Within HSE06, LaBiAl2O6 (lanthanum bismuth aluminum oxide) (Cmc2_1) is found to have a computed band gap of 5.19 eV.